Computed values

HSE06 gives Si on Al's site next to a vacancy of Al in alpha-Al2O3 (space group R-3c) (charge +1, spin 3/2, about C3 symmetry, nucleus: O with 4 Al at 1.85 to 2.03 Å, 2.74 Å from the atom with the most spin, mean of 3 alike) (remark: the ground state is unsure) a ¹⁷O principal hyperfine coupling constant (smallest in magnitude) of 0.03 MHz, a ¹⁷O HFC principal value A_ii (second largest in magnitude) of 0.55 MHz, a ¹⁷O HFC principal value A_ii (greatest in magnitude) of -3.25 MHz and a core contribution to the ¹⁷O Fermi contact term of 0.99 MHz.
HSE06 gives the vacancy–vacancy complex (VZn–VO) in wurtzite zinc oxide (charge +1, spin 1/2, about C1 symmetry, nucleus: O with 4 Zn at 1.96 to 1.98 Å, 3.02 Å from the atom with the most spin) a ¹⁷O principal hyperfine coupling constant (smallest in magnitude) of 1.48 MHz, a ¹⁷O HFC principal value A_ii (second largest in magnitude) of 1.56 MHz, a ¹⁷O HFC principal value A_ii (greatest in magnitude) of -14.4 MHz and a core contribution to the ¹⁷O Fermi contact term of 4.38 MHz.
HSE06 predicts that a silicon monovacancy (VSi) in low quartz (silica) (charge -3, spin 1/2, about C1 symmetry, nucleus: O with 1 Si at 1.57 Å, 2.35 Å from the atom with the most spin) (remark: HSE06, which gave the structure, may spread the hole too far) has a ¹⁷O principal hyperfine coupling constant (smallest in magnitude) of -77.0 MHz, a ¹⁷O HFC principal value A_ii (second largest in magnitude) of -77.2 MHz, a ¹⁷O HFC principal value A_ii (greatest in magnitude) of -204 MHz and a core contribution to the ¹⁷O Fermi contact term of 34.8 MHz.
HSE06 predicts that interstitial Ni in monoclinic HfO2 (space group P21/c) (charge -1, spin 1/2, about C1 symmetry, nucleus: O with 1 Ni at 1.99 Å and 3 Hf at 2.12 to 2.16 Å, 1.99 Å from the atom with the most spin) (remark: this charge is never the stable one) has a ¹⁷O principal hyperfine coupling constant (smallest in magnitude) of -1.33 MHz, a ¹⁷O HFC principal value A_ii (second largest in magnitude) of -2.48 MHz, a ¹⁷O HFC principal value A_ii (greatest in magnitude) of -7.21 MHz and a core contribution to the ¹⁷O Fermi contact term of 1.03 MHz.
HSE06 predicts that the hydrogen–vacancy complex (H_i–V_Zn) in IGZO (space group P2/m, monoclinic) (Ga and Zn ordered in rows, charge 0, spin 1/2, about C1 symmetry, nucleus: O with 1 Ga at 1.89 Å and 1 Zn at 2.00 Å, with the most spin) (remark: this charge is never the stable one) has a ¹⁷O principal hyperfine coupling constant (smallest in magnitude) of 81.1 MHz, a ¹⁷O HFC principal value A_ii (second largest in magnitude) of 82.5 MHz, a ¹⁷O HFC principal value A_ii (greatest in magnitude) of -305 MHz and a core contribution to the ¹⁷O Fermi contact term of 110 MHz.
HSE06 gives titanium-site iron (FeTi) in rutile titanium dioxide (charge +1, spin 3/2, about C2v symmetry, nucleus: O with 1 Fe at 1.77 Å and 2 Ti at 2.11 Å, 1.77 Å from the atom with the most spin) (remark: this charge is never the stable one; the ground state is unsure) a ¹⁷O principal hyperfine coupling constant (smallest in magnitude) of -10.3 MHz, a ¹⁷O HFC principal value A_ii (second largest in magnitude) of 16.3 MHz, a ¹⁷O HFC principal value A_ii (greatest in magnitude) of -22.2 MHz and a core contribution to the ¹⁷O Fermi contact term of 1.59 MHz.
HSE06 gives interstitial oxygen (O_i) in bixbyite indium(III) oxide (charge +1, spin 1/2, about C1 symmetry, nucleus: O with 1 O at 1.32 Å and 2 In at 2.18 to 2.32 Å, part of the defect and with the most spin) a ¹⁷O principal hyperfine coupling constant (smallest in magnitude) of 47.3 MHz, a ¹⁷O HFC principal value A_ii (second largest in magnitude) of 50.1 MHz, a ¹⁷O HFC principal value A_ii (greatest in magnitude) of -241 MHz and a core contribution to the ¹⁷O Fermi contact term of 80.4 MHz.
HSE06 gives zirconium-site titanium (TiZr) in baddeleyite (zirconium dioxide) (charge +2, spin 1, about C1 symmetry, nucleus: O with 3 Zr at 2.06 to 2.14 Å, 4.99 Å from the atom with the most spin) (remark: a lower, rearranged state exists) a ¹⁷O principal hyperfine coupling constant (smallest in magnitude) of 0.38 MHz, a ¹⁷O HFC principal value A_ii (second largest in magnitude) of 0.53 MHz, a ¹⁷O HFC principal value A_ii (greatest in magnitude) of -9.53 MHz and a core contribution to the ¹⁷O Fermi contact term of 2.75 MHz.
HSE06 gives the vacancy–carbon complex (VO–CO) in ordered Hf0.5Zr0.5O2 (space group Pc, monoclinic) (polar orthorhombic phase, Hf and Zr in alternate (001) planes, charge -1, spin 1/2, on the O site with 1 Hf and 2 Zr at a mean 2.11 Å and the O site with 2 Hf and 2 Zr at a mean 2.19 Å, about C1 symmetry, nucleus: O with 2 Zr at 2.13 to 2.18 Å and 2 Hf at 2.13 to 2.28 Å, 2.18 Å from the atom with the most spin) (remark: this charge is never the stable one) a ¹⁷O principal hyperfine coupling constant (smallest in magnitude) of -15.5 MHz, a ¹⁷O HFC principal value A_ii (second largest in magnitude) of -15.6 MHz, a ¹⁷O HFC principal value A_ii (greatest in magnitude) of -22.2 MHz and a core contribution to the ¹⁷O Fermi contact term of 1.40 MHz.